Computed values

Ba2CaO3 (C2/c), +1.2% shear strain between [001] and [010] by DFT-r2SCAN → average nearest-neighbour interatomic distance 2.321 Å, smallest first-neighbour distance of oxygen 2.183 Å, longest O bond length in the first coordination shell 2.252 Å
Sr5BaS2Se4 (No. 12) by HISS (remark: doubtful) → electron effective mass 0.40 mₑ
ordered Sn0.5Ge0.5Se2 (No. 82) by DFT-r2SCAN → computed minimum vertical band gap 1.858 eV
ordered W2.5Mo0.5Al (No. 115) by PET-OMAD-S (machine-learned potential) → lowest ω_opt(Γ) (< 0 if imaginary) 116.4 cm-1
BSi2As (No. 122), +0.5% (100) biaxial strain by DFT-HSE06 → computed minimum vertical band gap 0.610 eV, E(ε) − E(0) 0.597 meV atom⁻¹, avg. in-plane stress (+ = tension) 1.176 GPa
GaIn2P3 (No. 156) by DFT-PBEsol → lowest ω_opt(Γ) (< 0 if imaginary) 47.17 cm-1, average lattice thermal conductivity at 300 K 32.80 W/m·K, κL (⊥ c, 300 K) 33.30 W/m·K, κL along the c axis at 300 K 31.81 W/m·K, average κL at 300 K (isotopically pure) 33.33 W/m·K
PbRbCsBrI3 (No. 44) by optB88-vdW → hole eff. mass (directional harmonic avg.) 0.327 mₑ, highest zone-center phonon frequency of the computed cell 108.8 cm-1
AcNaSbH (No. 187), -1% strain applied along the [0001] axis by DFT-PBEsol → E(ε) − E(0) 0.614 meV atom⁻¹, σ_uniaxial (tensile > 0) -0.867 GPa
CuNa2AsS4 (No. 121) by HISS → computed minimum vertical band gap 2.696 eV
MgZrIrGa (F-43m) by HSEsol → computed minimum vertical band gap 1.790 eV
alpha-tin monosulfide, +3% (100) biaxial strain by BLYP (remark: doubtful: it relaxed to a cell whose proportions differ from the given one's by over 8%) → E(ε) − E(0) 6.024 meV atom⁻¹, avg. in-plane stress (+ = tension) 0.994 GPa
Ga2ZnMgBa (No. 119), +1% strain applied along the [110] axis by MACE-MPA-0 (machine-learned potential) → atomic volume 24.6 Å3/atom
Cu2LaBaAs2 (No. 164) by PET-OMat-S (machine-learned potential) (remark: without LO-TO splitting) → maximum zone-center phonon frequency (no LO-TO splitting) 203 cm-1
WZn2CaO6 (No. 146) by DFT-r2SCAN → mass per unit volume 6.301 g/cm³, average nearest-neighbour interatomic distance 1.930 Å, length of lattice vector a 5.374 Å, length of lattice vector c 14.25 Å, mean distance between the tungsten site and the 6 closest atoms 1.936 Å
AuNiTi2 (No. 99), -1.2% (100) biaxial strain by DFT-r2SCAN → lowest ω_opt(Γ) (< 0 if imaginary) 125.9 cm-1
ZnBaGe (No. 194), +0.8% (0001) biaxial strain by DFT-PBEsol (remark: without LO-TO splitting) → maximum zone-center phonon frequency (no LO-TO splitting) 188 cm-1